Calculated properties

Within PW91, Pb2SSe (R-3m) (remark: doubtful: it includes the strain energy of another functional's geometry) is found to have a ΔE relative to R3m of -224.9 meV/atom.